First-principles data

We ran r2SCAN on TiTaVNbO8 (Pmm2) (remark: doubtful: it includes the strain energy of another functional's geometry) and found that its energy of mixing from TiV2NbO8 and TiTa2NbO8 in the Pm structure is -49.36 meV/atom.